DFT results

YPt in Cmcm, compare: structure
functional: LDA against the same structure relaxed again
relative energy ΔE_LDA with respect to the trial's reported lower-energy structure: 12 meV atom⁻¹